crystal & space group & case & theory & remark & density of states within about 0.2 eV of the Fermi energy [states/eV per atom] \\
\hline
NiPS(110) slab & P21/c, no. 14 & 7.7 Å film & TM & - & 0.443 \\
In2Sc3Mg(10-10) slab & P-3m1, no. 164 & 8.6 Å film & DFT-r2SCAN & - & 0.965 \\
Ni2HfGe2 & P4/nmm & (100) surface, 7.5 Å film & DFT (LDA) & - & 0.637 \\
InRbPo & Cmcm, no. 63 & - & DFT-HSE06 & - & 0.036 \\
Ta5W4Al & P4/mmm & (110) surface, 6.9 Å film & DFT-r2SCAN & doubtful & 0.857 \\
AlTi4Sb & - & slab model of the (110) surface, about 10 Å thick (on the ordered crystal's own axes), with Ta for the outermost Ti & DFT-HSE06 & - & 0.757 \\
CuNiS4 & C2/c, no. 15 & ultrathin sheet, 2 layers & DFT (LDA) & doubtful: the average over energy may be far from the value at the Fermi level itself, and can even change the other way & 0.586 \\
BaCu2Sb2 & P4/nmm & (100) surface, 9.3 Å film & DFT-HSE06 & - & 0.355 \\
Al3Cu3Ir2(11-20) slab & P3m1, no. 156 & 8.3 Å film & DFT-HSE06 & - & 0.282 \\
Al2ZnW(100) slab & I-4m2, no. 119 & 9.2 Å film & DFT-r2SCAN & - & 0.392 \\
Cu2AuRh(110) slab & P4/mmm, no. 123 & 7.8 Å film & DFT (LDA) & - & 1.207 \\
InPt8(100) slab & I4/mmm, no. 139 & 8.4 Å film & r2SCAN+SOC & - & 1.205 \\